Calculated properties

## NbMnAs2 [P-3m1], +2% biaxial strain in the (0001) plane, other dimensions held
GGA-PBEsol results
magnetization M: 0.58 μB per atom

## Fe5Co6Pt2Ni [P4mm]
GGA-PBEsol results
magnetization M: 1.79 μB per atom